Simulation summary

We ran DD-PBE0 on HSE06 geometries on interstitial N (N_i) in ZnO (charge +1, spin 1, about Cs symmetry, nucleus: Zn with 4 O at 1.92 to 2.13 Å, 2.85 Å from the atom with the most spin) and found that its quadrupole coupling eQVzz/h of ⁶⁷Zn is 42.5 MHz and its net spin on the atom (in its Voronoi cell) is 0.014 electrons.

When a Ga interstitial (Ga_i) in InGaZnO4 [P2/m, #10] (Ga and Zn ordered in rows, charge +2, spin 1/2, about Cs symmetry, nucleus: Zn with 5 O at 1.93 to 2.14 Å, 4.81 Å from the atom with the most spin, mean of 2 alike) is calculated with r2SCAN on HSE06 geometries (remark: this charge is never the stable one; the sign means little, as η is near 1), the quadrupole coupling eQVzz/h of ⁶⁷Zn is 17.7 MHz.